Calculated properties

At the DFT-r2SCAN level, helium interstitial at the 90-degree Si-core basal-plane Shockley partial in silicon carbide [P6_3mc, no. 186] (4H polytype, Burgers vector 1/3⟨1-100⟩, line along ⟨11-20⟩, glide plane (0001), core structure: glide set, with the double-period reconstruction, one defect per 12.3 Å of line) (remark: this method missed its lab check in Si) shows a defect–dislocation binding energy for q = 0, positive for attraction of 0.59 eV.
At the DFT-r2SCAN level, wurtzite ZnS with Mg on 41.7% of the cation sites (stress-free, one quasi-random Zn28Mg20S48 cell, uniform polarization reversal through the layered hexagonal structure) (remark: not checked against measurements) shows a switching barrier Eb of 236.6 meV per formula unit and a ΔE(reversed − initial), same dopant site occupancy of -0.1 meV per formula unit.